Simulation summary

AlCd2 in I4/mmm, tetragonal by MACE-MPA-0 (machine-learned potential) → lowest zone-center optical phonon frequency (negative if imaginary) 79.33 cm-1
LaLuAl2O6 in P4/nbm, on the lattice of LaBiAl2O6 by DFT (PBEsol) → average distance from each atom to its closest neighbor 1.997 Å, ⟨d⟩ from the Lu site to its 12 NNs 2.639 Å